Calculated properties

Calculations on a (1 0 0)-oriented CaGa₂Sn surface (space group Pnma) (10.7 Å slab) with hybrid DFT (HSE06) (remark: doubtful: it includes the strain energy of another functional's geometry) yield a surface energy γ of 0.61 J/m^2.

With r2SCAN+D3(BJ)-ATM, we obtain for the (110) surface of Ti6N5 (space group C2/m) (12.8 Å film) a surface energy γ of 2.95 J/m^2.